Simulation summary

| compound | space group | case | theory | avg. transverse strain εT [%] |
|---|---|---|---|---|
| Sn₂Cu₅Ag | Pm, No. 6 | [001] axis strained uniaxially by +2.4% | LDA | -0.968 |